Simulation summary

Task: estimate the rev-vdW-DF2//r2SCAN+rVV10 result for hydroxylated monoclinic HfO2(-111) with terminal and bridging OH coverages of 2.3 and 2.3 per nm², in which 0.8 OH per nm² have been replaced by Cl (1.31 nm^2 surface supercell).
Answer: shift of the vacuum level from the unmodified surface (against the potential deep in the slab) -0.19 eV

Task: estimate the r2SCAN+rVV10 result for a rearranged model of OH-containing a-Al2O3 with HF adsorbed at an areal density of 0.9 nm⁻² (1.11 nm^2 surface supercell) (remark: a rebuilt layer, which a real surface needn't reach; one patch of a glass that a learned potential made).
Answer: shift of the vacuum level from the unmodified surface (against the potential deep in the slab) 0.08 eV

Q: What does RPBE//r2SCAN+rVV10 give for a rearranged form of amorphous SiO2 with OH, after adsorbing 1.4 HCl per nm² (1.45 nm² cell) (remark: a rebuilt layer, which a real surface needn't reach; one patch of a glass that a learned potential made)?
A: The shift of the vacuum level from the unmodified surface (against the potential deep in the slab) is 0.66 eV.

Q: What does HSE06//r2SCAN+rVV10 give for H-passivated Si(111) slab, one H per top Si atom, with 5.2 HCl per square nanometre adsorbed on it (1.15 nm^2 surface supercell) (remark: a rebuilt layer, which a real surface needn't reach; r2SCAN+rVV10 missed its lab check on level shifts)?
A: The shift of the vacuum level from the unmodified surface (against the potential deep in the slab) is 0.68 eV.